Computed values

MnZnGe$_2$O$_6$ in P2$_1$/c, no. 14; r²SCAN+U; net spin moment 0.0 μ_B/atom